crystal	symmetry	system	method	remark	result
monoclinic HfO₂	-	substitutional fluorine on the oxygen site complexed with substitutional indium on the hafnium site, in its lowest form at each charge	DD-r2SCAN	its two charges lie on unlike sites or axes; not checked against measurements	trap level E_t − E_v (2-/0) 5.83 eV; shift per unit pressure of the (0/-2) defect level measured from the valence band edge, E_T − E_V 20 meV/GPa; pressure coefficient of E_C − ε(0/-2) -13 meV/GPa
adsorbate-free rutile SnO₂(110)	-	band of the Mo-O stretch of O bonded to Mo and Sn (one mode per cell) at the reacting site after the step MoO2Cl2 → MoO2Cl* + Cl*, 1.3 nm² cell	DFT-PBEsol	not checked against measurements; the product may have lower forms; rough, from few k-points	IR intensity per cell summed over both in-plane directions 470 km/mol
β-Si3N4(0001) with 6.0 OH and 6.0 NH per nm²	-	band of the antisymmetric C-H stretch of CH3 bonded to Si (6 modes per cell) at the reacting site after the step O-H* + SiMe3(NMe2) → O-SiMe3* + HNMe2, 1.5 nm² cell	r2SCAN+rVV10	such values missed their lab check in r2SCAN+rVV10; the product may have lower forms	mean harmonic wavenumber weighted by IR intensity 3089 cm-1; anharmonic wavenumber estimated from a Morse potential 2962 cm-1; harmonic frequency with H replaced by D 2283 cm-1
planar-constrained hexagonal h-Al₀.₇₅Sc₀.₂₅N with 4.17% of the cations replaced by Zn and 4.17% by Si	-	stress-free, one quasi-random Al32Sc12Si2Zn2N48 cell	DFT-r2SCAN	not checked against measurements	ΔE vs. wurtzite (B4) 140.2 meV per formula unit
hydroxylated α-Al₂O₃(0001) (15.3 bridging OH/nm²)	-	band of the Mo-F stretch of F bonded to Mo (the higher in wavenumber of 2 such; one mode per cell) at the reacting site before the step O-H* + O-MoF5* → (O)2MoF4* + HF (earlier: MoF6 binds at O-H and loses F as HF), 1.4 nm² cell	DFT-PBEsol	such values missed their lab check in r2SCAN+rVV10	vibrational frequency in the harmonic approximation 663 cm-1
α-quartz SiO2	P3221	B on Si's site next to Ge on Si's site, net spin 1 μB at charge -2 and 0 μB at charge -3, in a metastable form at charge -2	DFT-HSE06	it has rearranged away from the named sites; one charge is never the lowest (negative U); the pair isn't bound at some charges; an unsure charge correction	trap level E_t − E_v (3-/2-) 5.23 eV; trap depth E_c − E_t (3-/2-) 2.59 eV
alpha-BeO	-	gold at an interstitial site	DFT-r2SCAN	the guest may have taken a host atom's site	Bader charge on Au for defect charge state q = -1 -0.96 e
CH₃OH* → CH₃O* + H* on Mo(110) already carrying 8.9 × 10¹⁴ Cl adatoms/cm²	-	1.12 nm² cell	optB88-vdW//rev-vdW-DF2	the same calculation in rev-vdW-DF2 missed its lab check on clean surfaces' barriers	reaction barrier measured from the adsorbed reactant 0.82 eV; saddle-point energy with respect to the gaseous reactant 0.56 eV
InSb	-	substitutional vanadium on the indium site	DD-RSH-CAM	-	shortest V–Sb bond length, q = 0 2.75 Å; distance of the V atom from the lattice site, charge 0 0.17 Å; shortest V–Sb bond length, q = -1 2.75 Å; distance of the V atom from the lattice site, charge -1 0.09 Å
bare Ir(111)	-	ordered monolayer of the amine C6H7N (R-NH2 → RNH2*, R = phenyl), 3.93 molecules per nm², 2 per cell	rev-vdW-DF2	this kind of calculation missed its lab check	film thickness from the topmost atom of the uncoated substrate to the topmost atom of the monolayer, ignoring hydrogen 5.2 Å
ZnO	-	substitutional nitrogen on the oxygen site complexed with substitutional sodium on the zinc site, charge -1, C3v symmetry, local vibrational mode: the 2nd highest of 2, in a phonon gap	HSE06 at r2SCAN's lattice	its lab check passed, but had no case like this	vibrational frequency in the harmonic approximation 369 cm-1
the reaction MoO2Br2* → MoO2Br* + Br* on Si-terminated tetragonal MoSi2(112) precovered with 7.3 H per nm²	-	1.24 nm² cell	harmonic transition-state theory on r2SCAN+rVV10//rev-vdW-DF2	the same calculation in rev-vdW-DF2 missed its lab check on clean surfaces' barriers; the surface itself rearranges; the layer rearranges into a higher form than its reference, and a lower one may exist; the saddle has no imaginary mode on a rigid slab; may be too fast, as any rise to the separated fragments isn't counted	log10 of the forward rate constant in s⁻¹ at 200 °C 1.6; log10 of the forward rate constant in s⁻¹ at 300 °C 3.5; log10 of the forward rate constant in s⁻¹ at 400 °C 4.8
(010)-oriented β-Ga₂O₃ with a hydroxylated surface, 5.8 terminal and 5.8 bridge-bonded OH per nm²	-	reaction O-SnBr3* + H2O → O-SnBr2(OH)* + HBr (co-reactant's ligand exchange; following O-H* + SnBr4 → O-SnBr3* + HBr; the grafted Sn is bonded to one O and two OH of the surface), 1.37 nm² cell	r2SCAN+rVV10	not checked against measurements	ΔE_ads before reaction (negative if bound) -1.01 eV; ΔE_rxn from the separated reactants to the separated products 0.71 eV; E_rxn at the most stable site found (separated products vs. separated reactants) 0.43 eV
AlN	-	substitutional beryllium on the aluminum site complexed with substitutional titanium on the aluminum site, charge +1, spin 1/2, about Cs symmetry, nucleus: N with 3 Al at 1.89 Å, with the most spin	DFT-HSE06	-	p-projected spin magnetization within the atom's PAW sphere 0.489 electrons
TiN/o-Hf₀.₅Zr₀.₅O₂/TiN stack in short circuit ((001)-oriented Pca2_1 film, N-terminated (111) electrodes)	-	8 cation planes thick, ordered alloy, rock-salt TiN strained to fit the film, abrupt single-domain model, polarization counted from cubic fluorite, with 1/2 O added for each outermost cation at its top interface	TASK on r2SCAN+rVV10 geometries	not checked against measurements; an electrode reconstructed; such voltages were far off in lab checks, mostly with the wrong sign	built-in bias from the top-minus-bottom electron barrier difference at zero electric displacement -0.36 V
monoclinic ZrO₂	#14	substitutional ruthenium on the zirconium site, charge +1, spin 3/2, about C1 symmetry, nucleus: O with 1 Ru at 1.87 Å and 2 Zr at 2.15 to 2.23 Å, 1.87 Å from the atom with the most spin	PBEsol on HSE06 geometries	-	isotropic ¹⁷O hyperfine constant A_iso -3.27 MHz; electron–nuclear dipolar coupling constant T for ¹⁷O (A∥ = A_iso + 2T) 6.24 MHz; electric quadrupole interaction constant eQV_zz/h of O-17 -3.81 MHz; net spin within the atom's Voronoi cell 0.232 electrons